TiLaSi (P4/nmm, No. 129) was studied in optB86b-vdW, where its E_form equals -0.59 eV per atom.
Within MACE-MPA-0 (machine-learned potential), In₂Ti₂N (R3̄m, No. 166) is found to have an E_form of -0.85 eV per atom.